## orthorhombic AgMoO2(AsO4) (Pna21, #33)
an independent-particle absorption spectrum (r2SCAN, shifted to HSE06's gap) results
birefringence at 589 nm: 0.232
refractive index at 589 nm: 2.17
calculated height of the onset of absorption above the band gap: 0.13 eV